FrHNi (#63); hybrid DFT (HSE06); wavenumber of the lowest-lying optical phonon at the Brillouin zone centre (negative if imaginary): 32.51 cm⁻¹
AgAsLi2 (#194); hybrid DFT (HSE06); wavenumber of the lowest-lying optical phonon at the Brillouin zone centre (negative if imaginary): 24.14 cm⁻¹